First-principles data

At the DFT (PBEsol) level, the band of the O-H stretch of weakly hydrogen-bonded OH bonded to Si (2 modes per cell) at the reacting site after the step O-SiMe3* + HfCl4 → O-HfCl3* + SiMe3Cl (earlier: SiMe3(NMe2) binds at O-H and loses NMe2 as HNMe2) on SiO$_{2}$(101) (α-cristobalite, 4.9 single silanols/nm²) (1.6 nm² per periodic cell) (remark: such values missed their lab check in r2SCAN+rVV10; the product may have lower forms) shows an ω$_{harm}$ (intensity-weighted mean) of 3601 cm-1.